Calculated properties

| formula | case | method | remark | oxygen K-edge XAS onset (0.25 Mb cross-section threshold) [eV] | centre of gravity of the oxygen K-edge X-ray absorption spectrum over 528–548 eV [eV] | oxygen K-edge absorption peak energy (1st of 3 peaks) [eV] | energy of the 2nd of 3 peaks in the O K-edge XANES [eV] | oxygen K-edge NEXAFS peak position (3rd peak out of 3) [eV] |
|---|---|---|---|---|---|---|---|---|
| InGaZnO4 in the amorphous state | O atom (neighbours Ga at 1.84 Å (which has 5 O), Zn at 2.05 Å (6 O), In at 2.09 Å (5 O)), no defects, quench #2, broadening = 1 eV, energy calibrated to expt. ZnO peak | r2SCAN with a full core hole | such values missed their lab check; a learned potential made the glass | 531.59 | 538.61 | 534.6 | 539.3 | 542.7 |